When silver arsenide (Ag₃As) [No. 59] is calculated with PBEsol, the Debye characteristic temperature from elastic data is 202.4 K.

When Mg2Sc2Cu3 [R-3m] is calculated with LDA (remark: doubtful: it includes the strain energy of another functional's geometry), the formation energy per atom is -0.14 eV atom⁻¹.